revTPSS gives ZrGa in I41/amd a formation energy of -0.74 eV/atom. r2SCAN meta-GGA predicts that W₂Re₅Fe₆ in R-3m, no. 166 has a formation energy of 0.10 eV/atom.